Computed values

Task: estimate the an optimally tuned hybrid (PBE-based, with a spin-orbit correction) result for Hf3N4 (Pnma).
Answer: computed excess of the least direct gap over the band gap, by the optimally tuned hybrid 0.00 eV

Q: What does an optimally tuned hybrid (PBE-based, with a spin-orbit correction) give for BiSc2SbO8 (P2)?
A: The computed excess of the least direct gap over the band gap, by the optimally tuned hybrid is 0.00 eV.